DFT results

Within DFT-r2SCAN, an O atom (bonded to 1 Ga and 2 Zn; 3.01 Å from the defect) at an O vacancy holding one H (charge -1; as H on metal; the missing O was bonded to 2 In and 1 Ga; nearest metals Ga at 1.8 Å, In at 1.8 Å, In at 2.0 Å, Ga at 3.2 Å and Ga at 3.2 Å) in amorphous In-Ga-Zn oxide (In:Ga:Zn = 1:3:2) (remark: such values missed their lab check; a learned potential made the glass; it may ionize in a larger cell; metals trap two of the electrons, and in HSE06 such forms are almost never as stable as charge +1) is found to have a ¹⁷O quadrupolar coupling constant C_Q of 4.52 MHz and a quadrupolar asymmetry parameter η_Q of 0.21. the aqueous equilibrium [Ge(OH)6]²⁻ + HF ⇌ [GeF(OH)5]²⁻ + H2O was studied in ωB97M-V/SMD//B3LYP-D4 with 12 explicit outer waters (remark: not checked against measurements, and ωB97M-V/SMD's mean absolute error on binding constants is 1.8 log units), where its log_10 K (25 °C) equals 6.1 and its standard-state reaction Gibbs free energy (25 °C) equals -34.8 kJ/mol. Within DFT-r2SCAN, an In atom (bonded to 6 O; 2.58 Å from the defect) at interstitial H (charge -1; as a hydroxyl; nearest metals In at 2.4 Å, In at 2.6 Å, In at 2.6 Å, Ga at 2.7 Å and In at 3.0 Å) in a-InGaZnO (In:Ga:Zn = 5:1:3) (remark: not checked against measurements; a learned potential made the glass; the structure isn't a minimum in HSE06; it may ionize in a larger cell; metals trap two of the electrons, and in HSE06 such forms are almost never as stable as charge +1; without the cell's charged background, about 0.2 eV higher per unit of positive charge; with the core hole its sign may differ) is found to have a ΔE_B(In 1s, initial state) with respect to the pristine-film In average of 0.51 eV and an In 1s BE shift (initial state only, same atom, defective minus pristine) of 0.17 eV. An O atom (bonded to 1 In and 2 Ga; 2.82 Å from the defect) at an O vacancy holding one H (charge -1; as H on metal; the missing O was bonded to 3 In and 1 Zn; nearest metals In at 2.1 Å, Zn at 2.3 Å, In at 2.5 Å, In at 2.8 Å and Ga at 3.0 Å) in InGaZnO4 (amorphous) was studied in HSE06 on r2SCAN geometries (remark: such values missed their lab check; a learned potential made the glass; it may ionize in a larger cell; metals trap two of the electrons, and in HSE06 such forms are almost never as stable as charge +1; includes a lasting rearrangement of the glass), where its ¹⁷O quadrupolar coupling constant C_Q equals 4.73 MHz. *CHNH2 → *NH2 + *CH on β-Mo2N(001) (Mo/N-terminated) was studied in rev-vdW-DF2 (remark: not checked against measurements), where its ΔE_rxn (species adsorbed separately) equals -1.22 eV. Within ωB97M-V//r2SCAN+rVV10, the reaction Si2H6 → SiH2(SiH3)* + H* (opening one of the surface's Si-Si bonds) on dimerized Si(100)-(2×1) surface saturated with one H atom per dimer atom (1.18 nm² cell) (remark: not checked against measurements) is found to have a reaction energy from the separated reactants to the adsorbed products of -0.45 eV. the transition state in the aqueous cleavage of the Ge-Si bond of GeH(GeH3)(SiH3)-SiH3 (a cluster model of SiGe) by HF (3 further explicit waters, etchant at 1 mol/L, direct path with no adduct; at this point: Ge-F forms, Ge-Si breaks and 3 H transfers) was studied in B3LYP-D4/C-PCM, where its germanium–silicon separation along the bond to the leaving group equals 3.411 Å, its imaginary frequency (absolute value) equals 727 1/cm, its Ge-F distance (forming bond) equals 1.861 Å and its angle between the incoming and leaving groups at the reaction center equals 177 deg. Within CCSD(T)//ωB97X-D3(BJ), Cl⁻ formation from gaseous SiFClBrI by electron-induced ion-pair dissociation, leaving SiFBrI⁺ (remark: not checked against measurements) is found to have a 0 K thermochemical threshold energy of 8.77 eV. The reaction MoOF4 → MoF4* + O* at a full inhibitor layer of acetylacetone (enol) (bound by Hacac → C5H7O2* + ½ H2; 3.3 per nm²) on bare (110) face of molybdenum (1.54 nm² cell, gas at 10 Pa) was studied in transition-state theory on rev-vdW-DF2//r2SCAN+rVV10 (remark: not checked against measurements; each molecule is taken to wait as the bound ion; from a constrained structure, not a true saddle; the adsorbed precursor is ionized, so this holds only at about one per cell; the product can fall back, so it assumes a further step that takes 1 s; with estimated vibrations), where its log10(net TOF / s⁻¹) at 250 °C, without competing reactions equals -17.6, its log10(net TOF / s⁻¹) at 400 °C, without competing reactions equals -16.7 and its log10(net TOF / s⁻¹) at 550 °C, without competing reactions equals -16.0. a neutral O atom interacting with a neutral Cs atom in vacuum (lowest electronic state found, the interaction energy over the bare nuclei's repulsion) was studied in scalar-relativistic r2SCAN (remark: not checked against measurements), where its screening function at an interatomic distance of 1.8 Å equals -0.000587 and its screening function at an interatomic distance of 2 Å equals -0.000963. The etch step *Al + *OH + HCl(g) → *Al-Cl + H2O(g) (HCl turning OH into H2O) on AlN(10-10), with one OH on each top Al and one H on each top N (0.93 nm² cell) was studied in r2SCAN+rVV10 (remark: the saddle covers only a later part of the step; the surface is metastable, as it has a lower form), where its zero-point correction to the activation barrier (from the start of the path) equals 0.04 eV and its ZPE correction to the transition-state energy relative to the separated reactants equals 0.14 eV. the vacancy V_Mo in free-standing ML 2H-MoS2 (4% tensile biaxial strain) was studied in dielectric-dependent range-separated hybrid r2SCAN, where its stable charge state at midgap Fermi level equals 0.00 e, its maximum stable charge state equals 1 e and its minimum stable charge state equals -1 e. Within PBEsol + non-self-consistent spin-orbit coupling on rescaled r2SCAN geometries, a freestanding (111) thin film (t = 0.67 nm) of cubic Ir (space group Fm-3m, no. 225) (3 atomic layers, with 7.8 F atoms/nm² adsorbed in an ordered layer on the top face) is found to have a N(E_F) per atom of the conductor of 1.17 states/(eV atom). The reaction O-AlMe2* + O3 → O-AlMe(OOOMe)* (oxidant's insertion; following O-H* + AlMe3 → O-AlMe2* + CH4; the grafted Al is bonded to one O and one OH of the surface) on hydroxylated α-Al2O3(0001), with 15.3 bridging OH per nm² (1.37 nm² cell) was studied in r2SCAN+rVV10, where its zero-point energy correction to the reaction energy from the separated reactants to the product equals 0.18 eV. An N atom (in C4H12N2Sn; bonded to 2 C and Sn) of the adsorbed product of the step O-H* + O-Sn(NMe2)3* → (O)2Sn(NMe2)2* + HNMe2 (earlier: Sn(NMe2)4 binds at O-H and loses NMe2 as HNMe2) on a-SiO2 with OH coverage of 4.1 nm⁻² (coverage 0.69 per nm²) was studied in HSE06 ΔSCF on r2SCAN+rVV10 geometries (remark: its lab check passed, but had no case like this; one small patch, and a learned potential made the glass; the surface is metastable, as it has a lower form; the product may have lower forms), where its BE(N 1s) relative to E_vac of the surface prior to adsorption (single-line experimental calibration) equals 404.41 eV. Within rev-vdW-DF2 with HSE06 band edges, vanadium (V, which isn't a vacancy) on Zr's site in monoclinic ZrO2 (space group P21/c) (with the pure elements as reservoirs) (remark: not checked against measurements) is found to have a formation energy with the Fermi level at midgap of 4.31 eV and a most stable charge state with the Fermi level at midgap of 0.00 e. The reaction Si-H + NH3 → Si-NH2 + H2 of one molecule with one Si-H bond in hydrogenated a-SiC containing 42 atom % H (Si40C44H60 supercell) (at one 1.49 Å bond picked as typical, with the attacked Si bonded to 1 H, 2 C and 1 Si, and the leaving H to 1 Si, before the molecule comes) was studied in r2SCAN+rVV10 (remark: the glass is a bond-switching model), where its net Bader charge of the silicon atom under attack equals 1.71 e and its Bader charge on the leaving H atom equals -0.66 e. Within ωB97M-V//ωB97X-D3(BJ), gaseous Ru(CO)4(NH3) (name: amminetetracarbonylruthenium) is found to have a ΔE_relax (cation, neutral geometry → cation geometry) of -1.09 eV and an energy change of the anion on relaxation from the neutral geometry (anion consists of weakly bound fragments) of -0.62 eV. single-layer NbOI2 with the NbOI2 structure (relaxed from a polar start) was studied in r2SCAN+rVV10 (remark: not checked against measurements), where its minimum Nb–O distance for 6-fold coordinated Nb equals 1.84 Å, its longest Nb-O distance for 6-coordinate Nb equals 2.05 Å, its minimum Nb–I distance for 6-fold coordinated Nb equals 2.78 Å and its longest Nb-I distance for 6-coordinate Nb equals 2.90 Å. Within DD-RSH-CAM, As on Ta's site in ferroelectric LiTaO3 (space group R3c) is found to have a distance between As and its nearest neighbor O in the +1 charge state of 1.77 Å, a Δr(As) from the lattice site, q = +1 of 0.21 Å, a distance between As and its nearest neighbor O in the 0 charge state of 1.78 Å, a Δr(As) from the lattice site, q = 0 of 0.03 Å, a distance between As and its nearest neighbor O in the -2 charge state of 1.80 Å and a Δr(As) from the lattice site, q = -2 of 0.29 Å. Within DFT (LDA), Sc/Ta co-doped tetragonal HfO2 (P42/nmc) with 12.5% Sc and 12.5% Ta on the cation sites (stress-free, one quasi-random Hf24Sc4Ta4O64 cell) (remark: the same calculation in r2SCAN+rVV10 missed its lab check; the tetragonal cell is distorted, and is tetragonal only on average) is found to have a tr(ε^S)/3 (static, relative) of 36.9, a lowest eigenvalue of the clamped static dielectric tensor of 19.6, an intermediate principal static dielectric constant at constant strain of 34.6 and a largest principal static dielectric constant at fixed strain of 56.6. Within rev-vdW-DF2, SiFI* → SiI* + F* on the Si-terminated TaSi2(10-12) surface (remark: not checked against measurements) is found to have a ΔE_rxn (species adsorbed separately) of -0.36 eV. wurtzite GaN containing 50 at.% gadolinium relative to total cations (stress-free, one quasi-random Ga24Gd24N48 cell, uniform polarization reversal through the layered hexagonal structure) was studied in DFT-r2SCAN, where its c-axis spontaneous polarization, half the polarization change on switching equals 86.2 μC cm⁻². Within PBE0-D3(BJ)//ωB97X-D3(BJ), the gas-phase dissociative electron attachment e⁻ + YCl3(NHMe2) → YCl2(NHMe2) + Cl⁻ (remark: not checked against measurements) is found to have a 0 K thermochemical threshold energy of 2.13 eV.